DFT results

a free-standing (100) film of 8 cation layers cut from tetragonal (P42/nmc) ZrO2, indexed on a 3.6 × 3.6 × 5.2 Å cell, with 4 H2O taken up on each face per 37 Å² cell; one-shot HSE06 on r²SCAN+rVV10 orbitals and geometries (remark: the same calculation in r2SCAN+rVV10 missed its lab check); surface energy γ (mean of both faces, relative to the crystal and free H2O at 0 K) -0.4 J m⁻²
bare amorphous HfO₂ substrate, reaction Hf(NEtMe)4 → Hf(NEtMe)3* + NEtMe* (Hf(NEtMe)4 = tetrakis(ethylmethylamido)hafnium), 1.19 nm² cell, gas at 10 Pa; transition-state theory on ωB97M-V//r²SCAN+rVV10 (remark: r2SCAN+rVV10 missed its lab check on sticking probabilities; crowded by its periodic images; one patch of a glass that a learned potential made); base-10 logarithm of the reverse rate coefficient in s⁻¹ at 250 °C 0.2; log10 of the probability of reaction per gas-surface collision at 250 °C 0.0